bulk polar (Pca21) Hf0.5Zr0.5O2, ordered alloy, at +1% biaxial strain in its (111) plane / r²SCAN+rVV10 (remark: not checked against measurements) / edge a of its 12-atom cell 5.270 Å / edge b of its 12-atom cell 5.055 Å / edge c of its 12-atom cell 5.074 Å